Compound, System, Functional, Remark, Result
the reactant complex of the gas-phase insertion ScCp2Cl + SiCl2 → Sc(SiCl3)Cp2, singlet, r2SCAN-D4//ωB97X-D3(BJ), not checked against measurements, enthalpy relative to the separated reactants at 298 K -116.0 kJ mol⁻¹
amorphous In-Ga-Zn oxide (In:Ga:Zn = 4:2:3), "O atom (bonded to 3 In; to 3 In and 1 Zn without the defect; 2.54 Å from the defect) at an O vacancy with one H 2.2 Å away (charge -1; as H on metal; the missing O was bonded to 1 In, 1 Ga and 2 Zn; the metals nearest to the vacant site are Zn at 1.4 Å, Ga at 1.5 Å, Zn at 2.0 Å, In at 2.4 Å and Zn at 3.4 Å)", r2SCAN, "such values missed their lab check; a learned potential made the glass; it may ionize in a larger cell; metals trap two of the electrons, and in HSE06 such forms are almost never as stable as charge +1", ¹⁷O quadrupole coupling constant (C_Q) 3.91 MHz; ηQ 0.39
4H-carborundum, "nearest-neighbor Be_Si–Cl_C pair, 4H polytype, charge +1, on the C site with 4 Si at 1.89 Å and the Si site with 4 C at 1.89 to 1.90 Å, atom: Cl with 1 Be at 2.25 Å and 3 Si at 2.25 to 2.30 Å, part of the defect", HSE06 ΔSCF on r2SCAN geometries, "such values missed their lab check, which had only other elements", Cl 2p core-level binding energy shift relative to substitutional Cl on the C site in charge state +3 -1.05 eV
monoclinic hafnium dioxide, "nearest-neighbor C_O–Sc_Hf pair, most favourable atomic arrangement for each defect charge", r2SCAN, not checked against measurements, "lowest eigenvalue of the elastic dipole tensor in charge state +3, with the Fermi level at the VBM (positive for lattice expansion) 0.0 eV; P2 (principal elastic dipole components ordered P1 ≤ P2 ≤ P3, positive = expansive), q = +3, EF = E_VBM 8.6 eV; largest eigenvalue of the defect force-dipole tensor at charge +3, with the Fermi level at the valence band edge (positive when the defect expands the lattice) 10.7 eV"